Calculated properties

AlSi2P (I-42d, #122) / DFT-r2SCAN / ρ_calc: 2.29 g cm⁻³ / decomposition energy ΔEd (compound minus competing phases): 367 meV per atom / cohesive energy: 4.08 eV/atom
Ba3FeSbO7 (Cmcm, #63) / r²SCAN+U / ρ_calc: 6.55 g cm⁻³ / decomposition energy ΔEd (compound minus competing phases): -32 meV per atom
Ti3TaN2 (Cmcm, #63) / DFT-r2SCAN / ρ_calc: 7.76 g cm⁻³ / decomposition energy ΔEd (compound minus competing phases): 64 meV per atom / cohesive energy: 6.60 eV/atom / density of states at the Fermi level: 0.40 per eV per atom
Zr2Rh5Ga (Pbam, #55) / DFT-r2SCAN / ρ_calc: 10.43 g cm⁻³ / decomposition energy ΔEd (compound minus competing phases): -61 meV per atom / cohesive energy: 6.08 eV/atom / density of states at the Fermi level: 0.55 per eV per atom
ZnBeSe2 (I-42d, #122) / DFT-r2SCAN / ρ_calc: 4.88 g cm⁻³ / decomposition energy ΔEd (compound minus competing phases): 10 meV per atom / cohesive energy: 3.47 eV/atom
ErMnSi (Pnma, #62) / DFT-r2SCAN / ρ_calc: 7.49 g cm⁻³ / decomposition energy ΔEd (compound minus competing phases): -8 meV per atom / density of states at the Fermi level: 0.76 per eV per atom
Sn2Te3 (R-3m, #166) / vdW-DF3-opt2 / ρ_calc: 6.55 g cm⁻³ / decomposition energy ΔEd (compound minus competing phases): 33 meV per atom / density of states at the Fermi level: 0.50 per eV per atom
NaYPd6O8 (Pm-3, #200) / DFT-r2SCAN / ρ_calc: 7.65 g cm⁻³ / decomposition energy ΔEd (compound minus competing phases): -33 meV per atom / cohesive energy: 4.54 eV/atom
Li4BeF6 (P-1, #2) / DFT-r2SCAN / ρ_calc: 2.42 g cm⁻³ / decomposition energy ΔEd (compound minus competing phases): 77 meV per atom / cohesive energy: 4.59 eV/atom
NaPtAlO4 (Imma, #74) / r²SCAN+rVV10 / ρ_calc: 6.93 g cm⁻³ / decomposition energy ΔEd (compound minus competing phases): 178 meV per atom / cohesive energy: 4.96 eV/atom
Ti4Ta2Ge5 (Ibam, #72) / DFT-r2SCAN / ρ_calc: 8.51 g cm⁻³ / decomposition energy ΔEd (compound minus competing phases): 46 meV per atom / cohesive energy: 5.49 eV/atom / density of states at the Fermi level: 0.52 per eV per atom
ordered AgIn0.5Ga0.5TeSe (C2, #5) / r²SCAN+rVV10 / ρ_calc: 5.86 g cm⁻³ / decomposition energy ΔEd (compound minus competing phases): 24 meV per atom / cohesive energy: 3.20 eV/atom